Formula	Space group	System	Theory	Remark	Result
PbSb$_2$Te$_4$	R$\bar{3}$m, no. 166	conduction electrons	r²SCAN + SOC	The undoped crystal's own electrons and holes change the coefficient by 10 μV/K or more up to 10¹⁸ per cm³ at 300 K, up to 10¹⁹ at 600 K and up to 10²⁰ at 900 K, and the second set's often at heavier doping and lower temperature too. Those values, of which some even have their sign reversed, hang on the gap, and on giving electrons and holes the same relaxation time. r2SCAN can close a real gap. HSE06 gives these bands a gap of 0.12 eV	thermopower S with 1e+18 carriers/cm³ at 600 K -16 μV K⁻¹
Zn4InGaO7	P63/mmc	electrons	r²SCAN + SOC	-	thermopower S with 1e+20 carriers/cm³ at 600 K -65 μV K⁻¹
51R-SiC	-	conduction electrons	r²SCAN + SOC	-	thermopower S with 1e+18 carriers/cm³ at 600 K -615 μV K⁻¹; thermopower S with 1e+19 carriers/cm³ at 600 K -417 μV K⁻¹; thermopower S with 1e+20 carriers/cm³ at 600 K -225 μV K⁻¹; thermopower S with 1e+21 carriers/cm³ at 600 K -72 μV K⁻¹
MgP$_2$	P4$_3$2$_1$2, no. 96	conduction electrons	HSE06 + SOC	-	thermopower S with 1e+18 carriers/cm³ at 600 K -602 μV K⁻¹; thermopower S with 1e+19 carriers/cm³ at 600 K -404 μV K⁻¹; thermopower S with 1e+20 carriers/cm³ at 600 K -210 μV K⁻¹; thermopower S with 1e+21 carriers/cm³ at 600 K -69 μV K⁻¹
AlSr$_3$Sb$_3$	Cmce, no. 64	holes	HSE06 + SOC	-	thermopower S with 1e+21 carriers/cm³ at 600 K 47 μV K⁻¹
In$_2$CuAsS$_2$	I$\bar{4}$m2, no. 119	holes	HSE06 + SOC	-	thermopower S with 1e+18 carriers/cm³ at 600 K 654 μV K⁻¹; thermopower S with 1e+19 carriers/cm³ at 600 K 476 μV K⁻¹; thermopower S with 1e+20 carriers/cm³ at 600 K 286 μV K⁻¹; thermopower S with 1e+21 carriers/cm³ at 600 K 122 μV K⁻¹
Ge3As2Te6	R3m	electrons	r²SCAN + SOC	The undoped crystal's own electrons and holes change the coefficient by 10 μV/K or more up to 10²⁰ per cm³ at 300 K, up to 10²⁰ at 600 K and up to 10²¹ at 900 K, and the second set's often at heavier doping and lower temperature too. Those values, of which some even have their sign reversed, hang on the overlap, and on giving electrons and holes the same relaxation time. r2SCAN can close a real gap. HSE06 gives these bands no gap	thermopower S with 1e+20 carriers/cm³ at 600 K 10 μV K⁻¹; thermopower S with 1e+21 carriers/cm³ at 600 K -51 μV K⁻¹
LaP$_5$	P2$_1$/m, no. 11	holes	r²SCAN + SOC	The undoped crystal's own electrons and holes change the coefficient by 10 μV/K or more up to 10¹⁸ per cm³ at 300 K, up to 10¹⁹ at 600 K and up to 10²⁰ at 900 K, and the second set's often at heavier doping and lower temperature too. Those values, of which some even have their sign reversed, hang on the gap, and on giving electrons and holes the same relaxation time. r2SCAN usually makes a gap too narrow. HSE06 gives these bands a gap of 0.61 eV	thermopower S with 1e+18 carriers/cm³ at 600 K -4 μV K⁻¹
Ba$_2$Ge	Pnma, no. 62	holes	r²SCAN + SOC	The undoped crystal's own electrons and holes change the coefficient by 10 μV/K or more up to 10¹⁸ per cm³ at 300 K, up to 10¹⁹ at 600 K and up to 10²⁰ at 900 K, and the second set's often at heavier doping and lower temperature too. Those values, of which some even have their sign reversed, hang on the gap, and on giving electrons and holes the same relaxation time. r2SCAN usually makes a gap too narrow. HSE06 gives these bands a gap of 0.33 eV	thermopower S with 1e+18 carriers/cm³ at 600 K 12 μV K⁻¹
PdNa$_2$C$_2$	P$\bar{3}$m1, no. 164	holes	HSE06 + SOC	-	thermopower S with 1e+18 carriers/cm³ at 600 K 787 μV K⁻¹; thermopower S with 1e+19 carriers/cm³ at 600 K 589 μV K⁻¹; thermopower S with 1e+20 carriers/cm³ at 600 K 393 μV K⁻¹; thermopower S with 1e+21 carriers/cm³ at 600 K 214 μV K⁻¹
ScBiS$_3$	R3c, no. 161	holes	HSE06 + SOC	-	thermopower S with 1e+18 carriers/cm³ at 600 K 678 μV K⁻¹; thermopower S with 1e+19 carriers/cm³ at 600 K 479 μV K⁻¹; thermopower S with 1e+20 carriers/cm³ at 600 K 283 μV K⁻¹; thermopower S with 1e+21 carriers/cm³ at 600 K 105 μV K⁻¹
TaSe$_3$	P2$_1$/m, no. 11	conduction electrons	HSE06 + SOC	-	thermopower S with 1e+18 carriers/cm³ at 600 K 18 μV K⁻¹